DFT results

Q: What does RPBE give for a sodium adatom on gold (100) (remark: the same calculation in r2SCAN+rVV10 missed its lab check on metal adatoms)?
A: The ΔE_ads from the free atom (negative = exothermic) is -2.130 eV.